α-quartz SiO2 (P3221), S on O's site next to Zr on Si's site, net spin 1 μB at charge +1 and 0 μB at charge 0 by r²SCAN (remark: it has rearranged away from the named sites; such values missed their lab check) => relaxation energy (charge +1, from the geometry of charge 0) 1.35 eV, relaxation energy (charge 0, from the geometry of charge +1) 1.42 eV
α-aluminium oxide, interstitial W (W$_{\mathrm{i}}$), N↑ − N↓ equivalent to 0 μB at q = 0 and 1 μB at q = -1 by HSE06 (remark: a lower electronic state was found; one charge is never the lowest (negative U); such values missed their lab check) => relaxation energy (charge 0, from the geometry of charge -1) 3.07 eV
rock salt magnesia, substitutional Os on the Mg site (Os$_{\mathrm{Mg}}$), N↑ − N↓ equivalent to 0 μB at q = 0 and 1 μB at q = -1 by HSE06 (remark: such values missed their lab check) => relaxation energy (charge 0, from the geometry of charge -1) 1.86 eV, Huang Rhys factor (charge 0, from the geometry of charge -1) 30, effective phonon energy (charge 0, along the 0/-1 configuration coordinate) 56 meV, effective phonon energy (charge -1, along the 0/-1 configuration coordinate) 53 meV, emission width at 0 K (hole capture at charge -1) 0.77 eV
Si2N2O (Cmc21), Cr on Si's site, net spin 2 μB at charge 0 and 3 μB at charge -1 by DD-r²SCAN (remark: such values missed their lab check) => relaxation energy (charge 0, from the geometry of charge -1) 1.25 eV, Huang Rhys factor (charge 0, from the geometry of charge -1) 24, effective phonon energy (charge 0, along the 0/-1 configuration coordinate) 46 meV, relaxation energy (charge -1, from the geometry of charge 0) 1.25 eV, Huang Rhys factor (charge -1, from the geometry of charge 0) 24, effective phonon energy (charge -1, along the 0/-1 configuration coordinate) 46 meV